Q: What does optB88-vdW//r2SCAN+rVV10 give for methoxo(methyl)bis(methylcyclopentadienyl)hafnium adsorbed on a full inhibitor layer of bis(dimethylamino)dimethylsilane (bound by SiMe2(NMe2)2 → SiC6H17N2* + ½ H2; 1.9 per nm²) on bare ruthenium(0001) (1.57 nm² surface unit cell) (remark: not checked against measurements)?
A: The E_ads of the molecule (negative = bound) is -1.01 eV.

Q: What does r²SCAN give for an ordered alloy with Sn on 1 of 8 Si sites in Si (Fd-3m) (neutral Si7Sn cell of symmetry P-43m, in shear on (111) along [11-2], other stresses relaxed) (remark: on a coarse k-mesh that may miss the band edges)?
A: The HOMO–LUMO gap at the maximum r2SCAN stress (zero if the dopant introduces carriers) is 0.00 eV.